compound  system  method  result
third transition state in the aqueous cleavage of the Si-C bond of Si(OH)3-CH2SiH3 (a cluster model of SiC or SiCO) by H3PO4  3 further explicit waters, etchant at 1 mol/L, dissociative path; at this point: H transfer  B3LYP-D4/C-PCM  Si-C bond distance (bond to the leaving group) 4.113 angstrom; magnitude of the imaginary frequency ν‡ 621 1/cm
second transition state in the aqueous cleavage of the Si-C bond of SiF3-CH(SiH3)2 (a cluster model of SiC or SiCO) by HF2⁻  3 further explicit waters, etchant at 1 mol/L, associative path; at this point: Si-F forms and H transfer  B3LYP-D4/C-PCM  Si-C bond distance (bond to the leaving group) 1.896 angstrom; magnitude of the imaginary frequency ν‡ 172 1/cm; incipient Si–F bond length 2.268 angstrom; angle θ between the incipient bond and the bond to the leaving group (LG) 179 deg